{"compound": "TlGaAs2", "space_group": "P4/mmm", "method": "PBEsol", "bulk elastic modulus [GPa]": 61}
{"compound": "orthorhombic Ag3Zn3CdSn", "space_group": "Pmm2, #25", "method": "SevenNet-0 (machine-learned potential)", "bulk elastic modulus [GPa]": 63}